First-principles data

Ge dangling bond (backed by two Ge and one Si) with added OH near the interface of SiO2 on relaxed Si0.25Ge0.75(001), 0.5 Å into the Si0.25Ge0.75 from interface 2
functional: r²SCAN
remark: one site in one model; one charge is only metastable; a lower structure may be missing; the passivant doesn't stay bonded at the defect; the defect moves or rebonds away from this site; its rebonding leaves an atom further out short of a bond; its depth differs with its charge; the same calculation in HSE06 missed its lab check
transition level above valence band of Si0.25Ge0.75 (0/-1): 1.05 eV